{"compound": "Y4Te3SeF4", "space_group": "Cm, No. 8", "method": "GGA-PBEsol", "formation enthalpy [eV/atom]": -2.62}
{"compound": "AuSbSe2", "space_group": "R-3m, No. 166", "method": "PET-OMat-S (machine-learned potential)", "formation enthalpy [eV/atom]": -0.10}
{"compound": "CaLaPt2As2", "space_group": "P-3m1, No. 164", "method": "r2SCAN+rVV10", "formation enthalpy [eV/atom]": -1.30}
{"compound": "PbHg3Te4", "space_group": "P-43m, No. 215", "method": "revTPSS", "formation enthalpy [eV/atom]": -0.07}
{"compound": "BeZn3S4", "space_group": "P-43m, No. 215", "method": "GGA-PBEsol", "formation enthalpy [eV/atom]": -0.88}
{"compound": "rock-salt SrO", "method": "GGA-PBEsol", "remark": "doubtful: it includes the strain energy of another functional's geometry", "formation enthalpy [eV/atom]": -2.81, "expt.": "formation enthalpy -589.1 kJ/mol, or -3.053 eV/atom (298 K)"}
{"compound": "Ag2CaSnCl6", "space_group": "R3, No. 146", "method": "LDA", "formation enthalpy [eV/atom]": -1.32}
{"compound": "Zr2TaSe4Te2", "space_group": "C2/m, No. 12", "method": "PET-OMAD-S (machine-learned potential)", "formation enthalpy [eV/atom]": -0.99}
{"compound": "Zr5NbC2N4", "space_group": "P-6m2", "method": "PET-OMAD-S (machine-learned potential)", "formation enthalpy [eV/atom]": -1.44}
{"compound": "SrGaAlSe4", "space_group": "P4/nbm", "method": "HSE", "formation enthalpy [eV/atom]": -1.32}
{"compound": "Cd2SnSSe2", "space_group": "P3m1, No. 156", "method": "LAK", "remark": "doubtful: it includes the strain energy of another functional's geometry", "formation enthalpy [eV/atom]": -0.60}
{"compound": "InAsO4", "space_group": "I41/amd", "method": "RPA@r2SCAN", "formation enthalpy [eV/atom]": -1.64, "expt.": "InAsO4 (phase not stated): formation enthalpy -233.8 kcal/mol (298 K)"}